1. methyl-terminated amorphous SiO₂ with residual OH (2.8 Si-CH₃ and 1.4 OH per nm²), a model of SiOCH, reaction OH* + CF3COOH → O2CCF3* + H2O, 1.45 nm² cell, gas at 10 Pa: transition-state theory on ωB97M-V//r2SCAN+rVV10 (remark: r2SCAN+rVV10 missed its lab check on sticking probabilities; one patch of a glass that a learned potential made; the slab may have a lower form) Arrhenius activation energy of the reaction from the adsorbed state (250 °C) 0.98 eV, log10 of the rate constant of the reaction from the adsorbed state in s⁻¹ (250 °C) 2.8, log10 of the reverse rate constant in s⁻¹ (250 °C) 4.9, log10 of the reaction probability per collision (250 °C) -8.1